{"formula": "isolated W adatom on 2 ML of pseudomorphic Pd on Ru(0001)", "xc": "transition-state theory on r2SCAN+rVV10", "remark": "not checked against measurements; the added element's arrangement is assumed; the prefactor is assumed, and may be tenfold off; only a scale, as the barrier is under 3 kT", "Γ_hop per path in the easiest direction at 250 °C [s⁻¹]": 5.6e+11, "Γ_hop per path in the easiest direction at 400 °C [s⁻¹]": 1.4e+12}